Simulation summary

When subsurface interstitial B under the Cu(111) surface (2.0 B atoms/nm², most stable site 2.15 to 4.3 Å deep) is calculated with rev-vdW-DF2, the Δz of B from the topmost clean-surface atoms (positive outward) is -3.04 Å, the d_min(B–Cu) is 1.96 Å and the q_Bader(B) is -0.14 e.
When the saddle point for B migration into the Rh(111) surface (between the most stable absorbed states of B at depths ≤ 2.15 Å and 2.15–4.3 Å, at 1.8 atoms/nm²) is calculated with rev-vdW-DF2, the Δz of B from the topmost clean-surface atoms (positive outward) is -2.06 Å, the d_min(B–Rh) is 1.85 Å and the q_Bader(B) is 0.94 e.